{"formula": "In3NP2", "sg": "Imm2, orthorhombic", "xc": "DFT (PBEsol)", "theoretical gap between filled and empty levels [eV]": 0.000}
{"formula": "In5Ga2P5As2", "sg": "Cm", "xc": "DFT (PBEsol)", "remark": "doubtful: it relaxed to a cell whose proportions differ from the given one's by over 8%", "theoretical gap between filled and empty levels [eV]": 0.111}
{"formula": "Al2Ga4NP5", "sg": "P3m1, trigonal", "xc": "DFT (PBEsol)", "theoretical gap between filled and empty levels [eV]": 0.000}
{"formula": "TaScSr2O6", "sg": "C2/m, monoclinic", "case": "molybdenum incorporated on the tantalum sublattice (MoTa), substitution level 1/4", "xc": "DD-r²SCANH", "theoretical gap between filled and empty levels [eV]": 2.816, "net spin moment of the cell [μB]": 1, "largest spin moment on one atom [μB]": 0.597}
{"formula": "In2SbBi", "sg": "I-42d", "xc": "DFT (PBEsol)", "theoretical gap between filled and empty levels [eV]": 0.000}
{"formula": "zircon-type VLaO4", "case": "platinum incorporated on the vanadium sublattice (Pt_V), Pt doping level: 25%", "xc": "DFT (r2SCAN)", "theoretical gap between filled and empty levels [eV]": 0.345}
{"formula": "Ga8AsSb7", "sg": "Amm2, orthorhombic", "case": "neutral arsenic antisite on the antimony site (AsSb) (site 1 of 4), supercell size: 32 atoms", "xc": "DFT (r2SCAN)", "theoretical gap between filled and empty levels [eV]": 0.190}
{"formula": "In3Ga3As2Sb4", "sg": "Cm", "case": "Si substituting for Ga (site 2 of 3), 11.1% Si", "xc": "hybrid DFT (HSE06)", "theoretical gap between filled and empty levels [eV]": 0.000}
{"formula": "B20 RuGe", "sg": "P213, cubic", "case": "titanium incorporated on the ruthenium sublattice (TiRu), substitution level 1/16", "xc": "SCAN+rVV10", "theoretical gap between filled and empty levels [eV]": 0.000}
{"formula": "enargite-type Cu3PSe4", "xc": "vdW-DF2", "theoretical gap between filled and empty levels [eV]": 0.109}
{"formula": "WMo3S3Se5", "sg": "Pm", "case": "N substituting for Se (site 4 of 5), 1 in 10", "xc": "rVV10", "theoretical gap between filled and empty levels [eV]": 0.000}
{"formula": "Cs2GeClBr5", "sg": "I4mm, tetragonal", "xc": "RS-DDH", "theoretical gap between filled and empty levels [eV]": 3.006}
{"formula": "Pt2S2SeTe", "sg": "P21/m, monoclinic", "case": "chlorine incorporated on the sulfur sublattice (ClS) (site 1 of 2), substitution level 1/8", "xc": "r²SCAN+D3(BJ)", "theoretical gap between filled and empty levels [eV]": 0.000}
{"formula": "GaIn7Se8", "case": "neutral selenium antisite on the indium site (SeIn) (site 1 of 3) in a sheet, supercell size: 32 atoms", "xc": "hybrid DFT (HSE06)", "theoretical gap between filled and empty levels [eV]": 1.215, "net spin moment of the cell [μB]": 1, "largest spin moment on one atom [μB]": 0.392}
{"formula": "Zr2HfS4Se2", "sg": "P-3m1, trigonal", "case": "arsenic incorporated on the selenium sublattice (AsSe), substitution level 1/8", "xc": "rVV10", "remark": "doubtful: the moment doesn't fit the electron count, so bands are partly filled on this k-mesh", "theoretical gap between filled and empty levels [eV]": 0.000}
{"formula": "Bi4Mg5Sr", "sg": "P-3m1, trigonal", "case": "neutral magnesium monovacancy (VMg) (6-fold site), supercell size: 40 atoms", "xc": "DFT (PBEsol)", "theoretical gap between filled and empty levels [eV]": 0.000}
{"formula": "Sb2STe2", "sg": "Cm, monoclinic", "xc": "HSE06+D3(BJ)", "theoretical gap between filled and empty levels [eV]": 0.130}
{"formula": "TiS2I2", "sg": "C2/m, monoclinic", "xc": "vdW-DF-cx", "theoretical gap between filled and empty levels [eV]": 0.629}
{"formula": "ZrSi2C3", "sg": "Pmm2, orthorhombic", "case": "neutral carbon monovacancy (VC) (site 3 of 4), supercell size: 48 atoms", "xc": "AM05", "theoretical gap between filled and empty levels [eV]": 0.027}
{"formula": "GaIn5P2As4", "sg": "P3m1, trigonal", "case": "neutral indium antisite on the phosphorus site (InP) (next to 4 In), supercell size: 36 atoms", "xc": "hybrid DFT (HSE06)", "remark": "doubtful: the moment doesn't fit the electron count, so bands are partly filled on this k-mesh", "theoretical gap between filled and empty levels [eV]": 0.000, "net spin moment of the cell [μB]": 1, "largest spin moment on one atom [μB]": 0.118}
{"formula": "Zn2CuSr2Sb3", "sg": "P63/mmc, hexagonal", "case": "mercury incorporated on the copper sublattice (HgCu), substitution level 1/6", "xc": "optPBE-vdW", "theoretical gap between filled and empty levels [eV]": 0.000}
{"formula": "Zn3Hg5Te8", "sg": "P1, triclinic", "case": "arsenic incorporated on the tellurium sublattice (AsTe) (site 2 of 8), substitution level 1/16", "xc": "DFT-LDA", "theoretical gap between filled and empty levels [eV]": 0.000}
{"formula": "TiMgO3", "sg": "P-1, triclinic", "case": "neutral titanium monovacancy (VTi), supercell size: 30 atoms", "xc": "DD-RSH-CAM", "theoretical gap between filled and empty levels [eV]": 2.564, "net spin moment of the cell [μB]": 4, "largest spin moment on one atom [μB]": 1.364}
{"formula": "Hg2ZnSTe2", "sg": "Cm", "xc": "N12", "theoretical gap between filled and empty levels [eV]": 0.000}